DFT results

Calculations on tetragonal LaThSb in P4/nmm with r2SCAN+rVV10 yield a cell volume per atom of 32.2 Å³ per atom.